DFT results

Sn2Cd3SSe4 [Imm2, No. 44] | GGA-PBEsol (remark: doubtful) | c-axis lattice parameter 5.523 Å
chalcopyrite BeSiN2 [I-42d], +1.5% biaxial strain in the (100) plane | r²SCAN | c-axis lattice parameter 8.241 Å | density ρ 3.185 g/cm³ | average nearest-neighbour interatomic distance 1.758 Å | shortest Si nearest-neighbour distance 1.749 Å | longest Si–neighbour distance in the first coordination sphere 1.750 Å | strain perpendicular to the (100) plane -1.221 %; vs expt.: unstrained BeSiN2 (wurtzite, P63mc): density 3.24 g/cm³ (calculated from lattice parameters, X-ray)
FeAuF6 [R-3] | r²SCAN | c-axis lattice parameter 14.08 Å | density ρ 5.584 g/cm³ | average nearest-neighbour interatomic distance 1.936 Å
D019 Fe3Ga, -1.6% biaxial strain in the (10-10) plane | GGA-PBEsol | c-axis lattice parameter 4.046 Å | density ρ 8.689 g/cm³ | average nearest-neighbour interatomic distance 2.444 Å | shortest Fe nearest-neighbour distance 2.407 Å | longest Fe–neighbour distance in the first coordination sphere 2.670 Å | strain perpendicular to the (10-10) plane 1.402 %